At the r2SCAN+rVV10 level, a Pca2_1 HfO2 (001) slab in vacuum (6 cation layers) (polar axis ∥ c, per 1×2 cell of 52 Å²: 2 OH⁻ on the positive face, 2 H⁺ on the negative face, 2 Nd-for-Hf substitutions, 1 O vacancy, with Nd in the surface cation layer at the positive end of the polarization) (remark: not checked against measurements) shows a mean effective coordination number of Nd of 6.2, a mean bond length of Nd of 2.418 Å, a mean Bader charge of Nd of 2.19 e, a shortest distance from Nd to Nd of 3.63 Å, a shortest distance from Nd to O vacancy of 2.29 Å and a mean change in the bond vectors far from the dopants of 0.02 Å.